DFT results

Crystal	Space group	Method	Result
Pt$_2$NaS$_3$	R-3m	HSE06 with spin-orbit coupling	calculated VBM–CBM gap 1.81 eV
KLiP2O6	P21/c	r²SCAN+rVV10	magnetic moment 0.00 μ_B/atom